First-principles data

[PET-MAD (a learned potential)] Mo Σ13(510) GB with substitutional C at the small-volume site: segregation energy per defect = -1.13 eV, boundary energy = 0.97 J/m², excess volume = 0.407 Å
[r2SCAN (VASP, free layers: 2, k points: 12, layers: 4, spin orbit: False)] chemisorbed O on 1 ML Re/Pt(111) strained by -3.7%: O adsorption energy at 1/4 ML = -3.25 eV, upright O vibration at 1/4 ML = 572 cm⁻¹
[DFT-r2SCAN] Cl-doped Ir Σ11(332) grain boundary (loose and tight sites both substituted): segregation energy per defect = -2.71 eV, excess volume = 1.34 Å, specific resistance = 0.791 fΩ m²
[HSE06 (our DFT code, on a learned potential's structure, coarse mesh)] Σ9(221) boundary in molybdenum with its spacious atomic site left vacant: segregation energy per defect = -0.469 eV, boundary energy = 4.243 J/m²
[DFT-r2SCAN] a (20-23) grain boundary in Ru with O in hole 1 and O in hole 2: excess volume = 0.671 Å, specific resistance = 1.028 fΩ m²
[LDA (CP2K, on a learned potential's structure, grid ry: 600, mesh ang: 28, transmission mesh ang: 130)] Σ5(310) boundary in molybdenum with P occupying interstice 1 and S occupying interstice 2: specific resistance = 1.364 fΩ m²
[DFT-r2SCAN] B for Si in plane 5 (site 1, with 4 Si as neighbours) at a contact of amorphous Ti0.50Si0.50 on Si, sample 5: volume added by the dopant = -11.2 Å³, energy left once the dopant is taken out = 0.00038 eV, volume change left once the dopant is taken out, in size = 0.21 Å³
[CCSD(T) (PySCF, basis: cc-pV(T+d)Z)] H3Si-OH bond activation by insertion of GaH: binding energy of the complex = 18.50 kJ/mol
[DFT-r2SCAN] Σ3(112) grain boundary in Mo with O at interstitial sites 1 and 3: excess volume = 1.14 Å, specific resistance = 2.954 fΩ m²
[a tunnelling model on HSE06 + SOC] sulfur impurity occupying silicon site 1 in plane 2, surrounded by 4 Si, at an amorphous Ti0.50Si0.50 contact on silicon (sample 14): log10 of the contact resistivity in Ω cm² = -9.12
[HSE06 (CP2K, on relaxed structures, arrangements: 3, mesh: 1, test path: True)] B diffusion via Si¹⁺–Si¹⁺–O at the Si(110)/SiO2 interface (model A, entry 30, d(Si–Si) = 2.36 Å, ∠Si–O–Si = 143°) at strain ε = -1.2%: migration barrier = 1.03 eV
[r2SCAN (VASP)] oxygen on Ru(0001), after 1.5 L of O2 at 200 K: adsorption energy of the last O atoms = -3.03 eV, mean O adsorption energy = -2.88 eV